{"formula": "monoclinic germania (GeO₂)", "sg": "#12", "case": "(001) surface plane, 15.1 Å thick film", "measured": "bulk GeO2 (rutile, P42/mnm): band gap 4.68 eV", "xc": "HSE06", "computed min. direct gap [eV]": 4.603}
{"formula": "monoclinic ordered In₀.₈₇₅Ga₀.₁₂₅Se₀.₆₂₅S₀.₃₇₅", "sg": "#6", "xc": "HSE06+D3(BJ)", "computed min. direct gap [eV]": 1.389, "direction-averaged hole mass m_h (harmonic mean) [m_0]": 0.308}
{"formula": "monoclinic SnPt₃S₄Se₄", "sg": "#8", "case": "ultrathin sheet, layer count 2", "xc": "TASK", "computed min. direct gap [eV]": 1.328}
{"formula": "hexagonal SrAuAs", "sg": "#187", "case": "(112̄0) surface plane, 4.4 Å thick film", "xc": "N12-SX", "computed min. direct gap [eV]": 1.136}
{"formula": "triclinic CsGaCl₃", "sg": "#2", "case": "(010) surface plane, 13.3 Å thick film", "xc": "PBEsol+D3(BJ)", "computed min. direct gap [eV]": 3.815}
{"formula": "hexagonal BaCdOPo", "sg": "#186", "xc": "MS0", "computed min. direct gap [eV]": 0.892}
{"formula": "monoclinic RhTeBr", "sg": "#11", "case": "ultrathin sheet, layer count 2", "xc": "HSE12s", "computed min. direct gap [eV]": 1.649}
{"formula": "tetragonal Ga₂BAs₃", "sg": "#119", "case": "(100) surface plane, 7.5 Å thick film", "xc": "HISS", "computed min. direct gap [eV]": 1.630}